Simulation summary

tetragonal RhSn2 [I4/mcm, tetragonal] was studied in r2SCAN, where its density of states within about 0.4 eV of the Fermi energy equals 0.353 states/eV per atom. Within LDA, gamma-InSe is found to have a calculated band-gap energy of 0.22 eV. Experiment gives it a band gap of 1.32 eV (rhombohedral, indirect). A 2D sheet of Sb4STe5 was studied in PBEsol, where its EA equals 4.34 eV. Within HSE12, Ba substituting for K in KFeFCl2 [P4/mmm] (1 in 6) (remark: doubtful) is found to have a calculated largest eigenvalue gap in the neighborhood of the Fermi level of 2.680 eV. A neutral selenium-on-sulfur antisite defect (SeS) (site 1 of 4) in rhombohedral Cd2SSe [R3m, rhombohedral] (pure-element reservoirs, 48-atom supercell) was studied in r2SCAN+D3(BJ)-ATM, where its defect formation enthalpy ΔHf equals 0.19 eV. A neutral tellurium-on-sulfur antisite defect (TeS) (site 1 of 2) in monoclinic Mo3S3SeTe2 [Cm, monoclinic] (supercell of 36 atoms) was studied in r2SCAN+D3(BJ), where its calculated largest eigenvalue gap in the neighborhood of the Fermi level equals 0.780 eV and its calculated energy of the lowest unoccupied state relative to the highest occupied state equals 0.780 eV. Palladium on the silver site (PdAg) (9-fold site) in hexagonal CaAg4Al6 [P-6m2, hexagonal] (1/12 substitution) was studied in vdW-DF2, where its density of states within about 0.4 eV of the Fermi energy equals 0.339 states/eV per atom. A neutral Ar interstitial in Ba2Au5Ge3 [P-4m2] (30-atom cell, from the pure elements) was studied in r2SCAN, where its defect formation enthalpy ΔHf equals 3.67 eV. monoclinic Sc2AgGa2(010) surface [C2/m, monoclinic] (6.3 Å thick film) was studied in PBEsol, where its density of states within about 0.2 eV of the Fermi energy equals 1.019 states/eV per atom. A 2D sheet of trigonal Mg2MnI6 [P-31m, trigonal] (2-layer) was studied in SCAN+rVV10, where its EA equals 3.47 eV. orthorhombic CuSiO3 [Pmma, orthorhombic] was studied in r2SCAN-L (remark: not the ground state), where its maximum site-projected spin moment equals 0.668 μB. Within r2SCAN, gallium on the lead site (GaPb) (site 2 of 2) in rhombohedral LiIrPb2O6 [R3, rhombohedral] (1/8 substitution) is found to have a unit cell dimension a of 5.540 Å, a unit cell dimension c of 13.74 Å, a mean distance between the dopant and its 6 nearest neighbours of 2.089 Å and a ΔV/V (per-atom volumes) of -3.109 %. Within r2SCAN, beta-WB(100) surface (9.5 Å thick film) is found to have a surface energy of 3.83 J/m². Within r2SCAN+rVV10, hafnium on the magnesium site (HfMg) in zincblende MgSe (1/27 substitution) (remark: doubtful: it includes the strain energy of another functional's geometry) is found to have an energy of substitution of 3.24 eV. Within PBEsol, a neutral Ti-on-Al antisite (next to 9 Al and 3 Ti) in TiAgAl3 [R3m] (35-atom cell, from the pure elements) is found to have a defect formation enthalpy ΔHf of -0.42 eV. Within r2SCAN, a neutral gallium monovacancy (VGa) (site 2 of 7) in triclinic Ga7P3AsSb3 [P1, triclinic] (pure-element reservoirs, 42-atom supercell) (remark: doubtful) is found to have a defect formation enthalpy ΔHf of 2.94 eV. tetragonal Mg2Y4MnCrB2 [I4/mmm, tetragonal] was studied in LDA (remark: doubtful: it includes the strain energy of another functional's geometry), where its formation energy from the elements equals 0.12 eV/atom. Within r2SCAN, a neutral hydrogen monovacancy (VH) in trigonal K2AgCoH6 [P-3m1, trigonal] (supercell of 30 atoms) is found to have a net spin magnetization integrated over the cell of 1 μB and a maximum site-projected spin moment of 0.677 μB. monoclinic LaO2(010) surface [C2/m, monoclinic] (10.2 Å thick film) was studied in HSE06, where its calculated minimum direct band gap equals 3.701 eV. monoclinic Ag3I2ClBr6 [C2/m, monoclinic] was studied in r2SCAN, where its V/N equals 30.7 Å^3/atom. A neutral niobium-on-tellurium antisite defect (NbTe) in rhombohedral Rb3NbSe3Te [R3m, rhombohedral] (supercell of 32 atoms) was studied in PBEsol, where its net spin magnetization integrated over the cell equals 5 μB and its maximum site-projected spin moment equals 2.530 μB. Within MACE-MPA-0 (machine-learned potential), triclinic ZnCo3Te4O12 [P-1, triclinic] (remark: not the ground state) is found to have a Hill-averaged shear modulus GH of 39.23 GPa, an E_Hill of 103.3 GPa, a maximum zone-centre vibrational frequency of the computational cell of 643.8 cm⁻¹, an energy of mixing ΔE_mix (reference states: CoTeO3 and ZnTeO3, both in space group Pnma) of 2.960 meV per atom, a Poisson's ratio νH in the Hill approximation of 0.316 and a polycrystalline longitudinal sound velocity of 4.859 km/s. Within r2SCAN, orthorhombic BaSrAu4(100) surface [Immm, orthorhombic] (4.7 Å thick film) (remark: doubtful) is found to have a density of states within about 0.2 eV of the Fermi energy of 0.296 states/eV per atom. Within optB88-vdW, As substituting for P in Cu3P [P63cm] (1 in 6) is found to have a density of states within about 0.4 eV of the Fermi energy of 0.163 states/eV per atom.